DFT results

When monoclinic Br1 Cl2 H2 K1 O1 (space group Pc) is calculated with RPBE (remark: doubtful: it includes the strain energy of another functional's geometry), the energy relative to the composition-weighted average of KH2OBr3 and KH2OCl3 in their Pc forms is -58.92 meV/atom.